Calculated properties

osarsite (OsAsS) [P21/c] by DFT-r2SCAN → net magnetic moment 0.00 μB per atom
Pr₃Ni₄Ga₄ [I-43m] by DFT-r2SCAN → volume 18.5 Å³ per atom